| Crystal | Space group | Theory | Nearest neighbours (Ag–Cl) [Å] | Nearest neighbours (Cd–Cl) [Å] | Nearest neighbours (Na–Cl) [Å] |
|---|---|---|---|---|---|
| NaAgCdCl4 | Imma | r2SCAN+rVV10 | 2.54 | 2.57 | 2.71 |